compound; system; functional; remark; E_seg at the most favorable segregation site, relative to a substitutional site in bulk Mo (negative if bound) [eV]
bcc Mo symmetric tilt Σ9 (221)/[1-10] GB with P solute; one solute atom per 0.89 nm²; RPBE; the same calculation in r2SCAN missed its lab check; -2.05